DFT results

With r²SCAN, we obtain for orthorhombic Al<sub>4</sub>Ba (#63) a ΔE<sub>f</sub> of -0.24 eV atom⁻¹. Experimentally, Al4Ba (I4/mmm) has a formation enthalpy of -28 kcal/mol (298 K).
Calculations on Cl<sub>10</sub>Dy<sub>6</sub>Pt (P-1) with r2SCAN+rVV10 yield a ΔE<sub>f</sub> of -2.30 eV atom⁻¹.
Calculations on cubic SnCa<sub>6</sub>O<sub>8</sub> (#225) with r2SCANh yield a ΔE<sub>f</sub> of -2.98 eV atom⁻¹.
Calculations on orthorhombic TiBe<sub>5</sub>N<sub>4</sub> (#59) with r²SCAN yield a ΔE<sub>f</sub> of -1.20 eV atom⁻¹.
Calculations on monoclinic Si<sub>15</sub>O<sub>8</sub>N<sub>14</sub> (#9) with r²SCAN yield a ΔE<sub>f</sub> of -1.83 eV atom⁻¹.
With r²SCAN, we obtain for triclinic VGd<sub>16</sub>Si<sub>7</sub>O<sub>40</sub> (#1) a ΔE<sub>f</sub> of -3.54 eV atom⁻¹.
With r²SCAN, we obtain for Ti4C3N (Pm-3m) a ΔE<sub>f</sub> of -1.26 eV atom⁻¹.
With revTPSS, we obtain for tetragonal W<sub>8</sub>Ta (#139) a ΔE<sub>f</sub> of -0.05 eV atom⁻¹.